zinc orthoarsenate (P21/c), (011) face; G0W0@r2SCAN, with the vacuum from r2SCAN; G0W0 electron affinity of the most stable surface: 4.45 eV; G0W0 ionization potential of the most stable surface: 9.76 eV
Cd2V2O7 (C2/m), (110) surface; G0W0@r2SCAN, with the vacuum from r2SCAN; G0W0 electron affinity of the most stable surface: 3.90 eV; G0W0 ionization potential of the most stable surface: 8.25 eV
Cd2Sb2O7 (Fd-3m), (211) surface; G0W0@r2SCAN, with the vacuum from r2SCAN; G0W0 electron affinity of the most stable surface: 5.62 eV; G0W0 ionization potential of the most stable surface: 8.29 eV